Ga2PAs [C2, no. 5] by GGA-PBE → mean distance between the gallium site and the 4 closest atoms 2.435 Å
GaAl2PAs2 [Cm, no. 8] by GGA-PBEsol → mean distance between the gallium site and the 4 closest atoms 2.427 Å
GaAl2N3 [Cm] by GGA-PBEsol → mean distance between the gallium site and the 4 closest atoms 1.939 Å
Ga6P4SbAs [Cm, no. 8] by GGA-PBEsol → mean distance between the gallium site and the 4 closest atoms 2.420 Å
Ga12P6BiSb4As [Cm, no. 8] by GGA-PBEsol → mean distance between the gallium site and the 4 closest atoms 2.498 Å
Ga2SeS [Cm, no. 8] by PBE+D3(BJ) → mean distance between the gallium site and the 4 closest atoms 2.428 Å
Ga5PAs3Sb [Cm, no. 8] by r²SCAN → mean distance between the gallium site and the 4 closest atoms 2.477 Å
Ga6TeSe2S3 [Cm, no. 8] by PBE+D3(BJ) → mean distance between the gallium site and the 4 closest atoms 2.446 Å